Zn3STe2 (P3m1), (11-20) surface, 8.3 Å film by DFT-PBEsol -> mean NN distance 2.434 Å, distance between the top and bottom atomic planes of the slab 6.985 Å, minimum interatomic distance 2.256 Å
Nb (Im-3m), (110) surface, 14.0 Å film by DFT-PBE -> mean NN distance 2.803 Å, distance between the top and bottom atomic planes of the slab 11.49 Å, minimum interatomic distance 2.780 Å
TiSnS₂Se₂ (No. 8), two-dimensional crystal, 1 layer by r2SCAN+D3(BJ) -> mean NN distance 2.511 Å, thickness t measured between outermost atomic centres 2.984 Å, cell length a 3.566 Å, lattice constant b 6.430 Å
TiS2 (P-3m1), sheet, 3 layers by PBE+D3(BJ) -> mean NN distance 2.410 Å, thickness t measured between outermost atomic centres 14.02 Å, mean layer spacing 5.575 Å
hafnium ditelluride (No. 164), two-dimensional crystal, 5 layers by PBE+D3(BJ) -> mean NN distance 2.871 Å, thickness t measured between outermost atomic centres 29.96 Å, mean layer spacing 6.588 Å
(010)-oriented Cd₃Zn₂Se₄Te surface (No. 8), 4.3 Å film by DFT-PBE -> mean NN distance 2.512 Å, distance between the top and bottom atomic planes of the slab 3.261 Å, minimum interatomic distance 2.400 Å
HfSn3O8 (Cmmm), (010) surface, 10.3 Å film by DFT-PBE -> mean NN distance 2.038 Å, distance between the top and bottom atomic planes of the slab 9.568 Å, minimum interatomic distance 1.964 Å
(110)-oriented Fe₃Co₂Ni surface (No. 123), 6.0 Å film by DFT-PBEsol -> mean NN distance 2.382 Å, distance between the top and bottom atomic planes of the slab 4.133 Å, minimum interatomic distance 2.327 Å
As2Se3 (P21/c), sheet, 3 layers by PBE+D3(BJ) -> mean NN distance 2.432 Å, thickness t measured between outermost atomic centres 12.91 Å, mean layer spacing 4.869 Å
(11-20)-oriented BaHfSbBi surface (No. 160), 4.4 Å film by DFT-PBE -> mean NN distance 3.011 Å, distance between the top and bottom atomic planes of the slab 2.741 Å, minimum interatomic distance 2.824 Å
(110)-oriented zinc-blende magnesium selenide surface (No. 216), 8.4 Å film by DFT-PBEsol -> mean NN distance 2.517 Å, distance between the top and bottom atomic planes of the slab 6.630 Å, minimum interatomic distance 2.500 Å
MnBi, (10-10) film, about 11 Å thick, with As for the outermost Bi by DFT-PBE -> mean NN distance 2.743 Å, thickness t measured between outermost atomic centres 8.971 Å, nearest-neighbour separation between a substitutional atom and the host film 2.622 Å